crystal; symmetry; system; functional; result
TaVC; P3m1; -; TPSS; "electronic DOS in a window of about ±0.2 eV centered on the Fermi energy 0.363 states/eV per atom; average vF 2.686 10⁵ m/s"
TaMoC2; P-6m2; -; GGA-PBEsol; "electronic DOS in a window of about ±0.2 eV centered on the Fermi energy 0.507 states/eV per atom; average vF 3.729 10⁵ m/s; arithmetic mean of the Voigt and Reuss shear moduli 195.2 GPa; modulus of elasticity (Hill average) 491.4 GPa; elastic stiffness coefficient c11 573.9 GPa; elastic stiffness coefficient c12 224.7 GPa"
YSi2; P6/mmm; -; LDA; "electronic DOS in a window of about ±0.2 eV centered on the Fermi energy 0.621 states/eV per atom; average vF 6.490 10⁵ m/s"
rock-salt scandium nitride; Fm-3m; under uniaxial strain of +2.4% in the [110] direction; WC; electronic DOS in a window of about ±0.2 eV centered on the Fermi energy 0.028 states/eV per atom